DFT results

formula; space group; system; theory; remark; result
1T-titanium(IV) selenide; -; biaxial ε∥ = -2%, (0001) plane; r²SCAN+D3(BJ); -; "near-Fermi-level density of states (DOS, window half-width ≈ 0.2 eV) 0.255 states/eV per atom; mean Fermi speed 3.959 10⁵ m/s; energy relative to the unstrained structure 9.010 meV per atom; average in-plane stress (σxx + σyy)/2 (tensile > 0) -3.149 GPa"
cesium strontium chloride; Cm; uniaxially strained by -1.5% along [100]; GGA-PBEsol; -; average electron effective mass 0.41 m_e
Sr2PdCdO4; P4/mmm; -; r²SCAN; doubtful; near-Fermi-level density of states (DOS, window half-width ≈ 0.2 eV) 0.161 states/eV per atom
TaCoCr; P3m1; -; GGA-PBE; -; net spin moment 1.03 μB per atom